First-principles data

- W replacing Si near the interface of a SiO2 overlayer on Si3N4, d = 1.2 Å from interface 2 into a-SiO2, first shell 1 N / 3 O: DFT-HSE06 (remark: one site in one model; a metastable level; includes a wider rearrangement of the stack; not converged with the cell's size; this method missed its lab check; includes rebonding) ε_vert(-2→-1) − E_VBM(a-Si3N4) 0.44 eV, Franck-Condon relaxation energy in charge state -1 after the vertical transition from -2 3.00 eV, configuration-coordinate difference ΔQ between the -1 and -2 charge states 11.9 amu^½ Å